Computed values

crystal	space group	system	experiment	functional	remark	surface energy [J/m²]
C54 NbSi₂	Fddd, #70	(311) surface	-	r2SCAN meta-GGA	-	1.92
Y₄CoSc₃W₄O₂₄	P1, #1	(100) surface	-	r²SCAN+rVV10	-	1.38
Sr₂Bi₂ZnTi₃O₁₂	Cmm2, #35	(110) surface	-	r2SCAN meta-GGA	-	1.01
ordered Ga₀.₅Al₀.₅F₃	R32, #155	(011̄8) surface	-	r2SCAN meta-GGA	-	1.04
MgPdSn	Pnma, #62	(112) surface	-	r2SCAN meta-GGA	-	0.91
omega-Zr	P6/mmm	(10-10) surface	Zr (α (hcp), P63/mmc): mean surface energy = 1.9 J/m²	r²SCAN+D4	-	2.12
Pd2CuGa	I4/mmm	(101) surface	-	DFT (PBEsol)	-	1.81
AlAs	Pbam	(001) surface	-	r²SCAN+rVV10	-	0.90
Sc4Sb3Se	Cmmm	(201) surface	-	r2SCAN meta-GGA	-	0.51
LiLaMg₂	Cmcm, #63	(010) surface, alternate slab termination	-	r2SCAN meta-GGA	-	0.76
In₂TiS₅	C2/m, #12	(001) surface	-	r²SCAN+rVV10	may be polar	0.51
ScNbO4	I41	(110) surface	-	r2SCAN meta-GGA	-	0.73
LiAgGa2Se4	I-4	(101) surface	-	r2SCAN meta-GGA	-	0.41
ScNb₃O₆	P6₃22, #182	(0001) surface	-	r2SCAN meta-GGA	-	1.75
Pd₂AgSi₃Sb₂P₆	I4̄2m, #121	(100) surface	-	DFT (PBEsol)	-	0.84
DyZrB₄	P6/mmm, #191	(112̄4) surface	-	r2SCAN meta-GGA	-	2.63